Calculated properties

* CuAl(SO<sub>4</sub>)<sub>2</sub> (space group C2/m, No. 12): r2SCAN electric field gradient V<sub>zz</sub> at Cu -7.64 ×10²¹ V/m², asymmetry parameter η of the Cu EFG tensor 0.22, unsigned quadrupole coupling constant (QCC) of Cu 40.6 MHz, highest-frequency Cu NQR line 20.5 MHz, electric field gradient V<sub>zz</sub> at Al 0.44 ×10²¹ V/m², asymmetry parameter η of the Al EFG tensor 0.01
* LiMn<sub>2</sub>ZrSe<sub>6</sub> (space group P-3m1, No. 164): HSE06 calculated E<sub>gap</sub> 0.0 eV
* Ba<sub>6</sub>Ir<sub>2</sub>Ag (space group P-31m, No. 162): r2SCAN calculated E<sub>gap</sub> 0.0 eV
* Gd<sub>2</sub>HfO<sub>5</sub> (space group Pnma, No. 62): r2SCAN elastic shear modulus 63.8 GPa, Young's modulus E 164 GPa, Poisson's coefficient ν 0.29, mass density 8.09 g/cm3, incompressibility K 129 GPa, universal anisotropy index A^U 0.22
* SrFe4Al8 (space group I4/mmm): r2SCAN color coordinate L* 75, CIELAB a* (+ red, − green) 3, CIE b* -3, CIELAB chroma 4
* Cs<sub>2</sub>KHgCl<sub>5</sub> (space group Cmc2<sub>1</sub>, No. 36): r2SCAN+rVV10 average partial charge on cesium by Bader partitioning 0.86 e, average partial charge on potassium by Bader partitioning 0.85 e, average partial charge on mercury by Bader partitioning 0.91 e, average partial charge on chlorine by Bader partitioning -0.70 e
* HfAu<sub>4</sub>Zn<sub>5</sub> (space group P4/mmm, No. 123): r2SCAN color coordinate L* 84, CIELAB a* (+ red, − green) 2, CIE b* 6, CIELAB chroma 6
* C12H18ClNO2 (space group P21): r2SCAN+rVV10 hole effective mass along b 1.1 mₑ
* TaCrPt6 (space group P4/mmm): r2SCAN calculated E<sub>gap</sub> 0.0 eV
* C<sub>7</sub>H<sub>9</sub>N<sub>3</sub>O (space group P2<sub>1</sub>/c, No. 14): r2SCAN+rVV10 carbon 2p occupation number per atom 2.7, centre of gravity of the occupied C 2p states with respect to the top of the valence band -4.84 eV, hydrogen 1s occupation number per atom 0.6, centre of gravity of the occupied H 1s states with respect to the top of the valence band -6.64 eV, oxygen 2p occupation number per atom 4.7, centre of gravity of the occupied O 2p states with respect to the top of the valence band -3.60 eV
* LaTiOsO<sub>6</sub> (space group P312, No. 149): HSE06 calculated E<sub>gap</sub> 2.8 eV
* Sr8As5S (space group I-4): r2SCAN+rVV10 arsenic 4s occupation number per atom 1.8, centroid of the occupied As 4s PDOS (E<sub>F</sub> = 0) -9.03 eV, arsenic 4p occupation number per atom 4.9, centroid of the occupied As 4p PDOS (E<sub>F</sub> = 0) -0.91 eV, sulfur 3p occupation number per atom 5.4, centroid of the occupied S 3p PDOS (E<sub>F</sub> = 0) -2.68 eV